According to GGA-PBEsol, V on Hf's site in monoclinic HfO2 (P21/c) (charge +1) has a nearest-neighbor V–O distance of 1.77 angstrom, a bond-stretching force constant k between V and its nearest O neighbor of 13.8 eV/Å², a separation of vanadium from its 2nd nearest neighbouring oxygen atom of 1.81 angstrom, a bond-stretching force constant between vanadium and its 2nd closest oxygen atom of 8.8 eV/Å², an interatomic distance r(V–O) to the 3rd closest O atom of 1.96 angstrom and a V–O stretching force constant for the 3rd nearest O atom of 3.2 eV/Å².
According to GGA-PBEsol, vanadium substituting for In in c-In2O3 (indium site of C2 point symmetry, defect with charge +2 e) has a V–O distance to the 2 nearest O neighbors of 1.80 angstrom, a radial force constant kr between V and each of its 2 nearest O neighbours of 10.8 eV/Å², a 3rd to 4th shortest V–O interatomic distance of 1.83 angstrom, a V–O bond-stretching force constant k (3rd–4th closest O atoms) of 8.6 eV/Å², a distance from V to each of its 5th through 6th closest O neighbors of 2.24 angstrom and a radial spring constant between vanadium and the 5th to 6th closest oxygen atoms of -1.4 eV/Å².